the gas-phase reaction [InCl2(NEt2)]2 → 2 InCl2(NEt2); r2SCAN-D4//PBE0-D3(BJ) (remark: not checked against measurements); dissociation enthalpy at 298 K 247.9 kJ/mol
reaction CrOF⁺(g) → CrF(g) + O⁺(g); ωB97M-V//ωB97X-D3(BJ) (remark: not checked against measurements); energy of dissociation at 0 K 9.23 eV
gas-phase dissociative electron attachment e⁻ + Bi(vinyl)2 → Bi(vinyl) + C2H3⁻; B2GP-PLYP-D3(BJ)//ωB97X-D3(BJ) (remark: not checked against measurements); thermodynamic threshold (T = 0 K) 1.59 eV
low-density a-InGaZnO4 model with ρ = 5.53 g·cm⁻³, Zn atom (bonded to 4 O; 3.28 Å from the defect) at an O vacancy (charge 0; the missing O was bonded to 2 In and 1 Ga; nearest metals In at 1.5 Å, In at 2.0 Å, Ga at 2.9 Å, Ga at 3.2 Å and In at 3.2 Å); HSE06 on r2SCAN geometries (remark: such values missed their lab check; a learned potential made the glass; the sign means little, as η is near 1); C_Q(⁶⁷Zn) -48.3 MHz
CH3N* → CH2N* + H* on the Al-terminated Al3Ti(110) surface; optB88-vdW//rev-vdW-DF2 (remark: the same calculation in rev-vdW-DF2 missed its lab check); energy barrier for the surface reaction from the adsorbed initial state 1.13 eV
gaseous GeH2(py), name: dihydrido(pyridine)germanium; r2SCAN-D4//ωB97X-D3(BJ) (remark: not checked against measurements); ionisation energy (vertical) 7.40 eV; adiabatic ionisation energy 6.68 eV; vertical EA 0.36 eV; adiabatic electron affinity 0.75 eV; VDE of the anion 0.92 eV
ferroelectric o-phase (Pca21) Hf0.5Zr0.5O2 (001) layer between two grounded W (110) contacts, 8 cation planes thick, ordered alloy, bcc W strained to fit the film, abrupt single-domain model, polarization counted from cubic fluorite, with 1/2 O added and 1/2 H added for each outermost cation at its top interface; PBEsol with a finer k-mesh on r2SCAN+rVV10 geometries (remark: not checked against measurements); energy difference between the two polarisation directions (upward minus downward) 0.03 J/m^2
δ′-Ti2N (I41/amd), r2SCAN structure; PBEsol + Boltzmann transport with a constant mean free path (remark: not checked against measurements); transverse orbital magnetoresistance Δρ/ρ at Bλ = 100 T nm (averaged over three axes) 1.9 %; transverse orbital magnetoresistance Δρ/ρ at Bλ = 1000 T nm (averaged over three axes) 42 %; longitudinal Lorentz-force magnetoresistance Δρ/ρ0 (three-axis mean, B × mean free path = 100 T nm) 0.72 %; longitudinal Lorentz-force magnetoresistance Δρ/ρ0 (three-axis mean, B × mean free path = 1000 T nm) 13 %
N on S's site in free-standing monolayer MoS2 (2H) under 2% biaxial tension; HSE06 (remark: such sites, shapes and spins missed their lab check); total magnetic moment (spin only) in charge state +1 0.0 Bohr magnetons; dNN(N–Mo), q = +1 1.98 angstrom; Bader charge of the N atom in charge state +1 -1.13 e; total magnetic moment (spin only) in charge state 0 1 Bohr magnetons; dNN(N–Mo), q = 0 2.00 angstrom; Bader charge of the N atom in charge state 0 -1.12 e
dissociation of adsorbed CH3CCH into adsorbed CH3CC and H on the Al/Ir-terminated IrAl(110) surface; harmonic transition-state theory on RPBE//rev-vdW-DF2; log10 k_fwd (s⁻¹) at 200 °C -0.5; log10 k_fwd (s⁻¹) at 300 °C 2.1; log10 k_fwd (s⁻¹) at 400 °C 4.0; common logarithm of the rate constant of the back reaction in s⁻¹ per site, at 300 °C and unit coverages 4.9; log10 of the reactive sticking probability at 300 °C -0.4
monoclinic zirconia, v_O–v_O pair, charge -1, spin 1/2, on the O site with 4 Zr at a mean 2.21 Å and the O site with 4 Zr at a mean 2.21 Å, about Ci symmetry, nucleus: Zr with 7 O at 2.03 to 2.29 Å, 3.93 Å from the atom with the most spin, mean of 2 alike; r2SCAN on HSE06 geometries (remark: not checked against measurements); CQ(⁹¹Zr) -24.4 MHz
aqueous Si(OH)3-OSi(OH)3 + HCl reaction (Si–O cleavage, SiO2 cluster model), with 3 extra water molecules treated explicitly, 1 mol L⁻¹ preassembled etchant, via an associative pathway; r2SCAN-D4/SMD//B3LYP-D4 (remark: this method missed its lab check; the change with temperature is unreliable); lg(k/s⁻¹) per bond from Eyring theory at 80 °C and c(preassociated etchant) = 1 mol/L -1.3